PbBiTe2I (space group P21/m), (001) surface
functional: r2SCAN+rVV10
ionization potential: 5.67 eV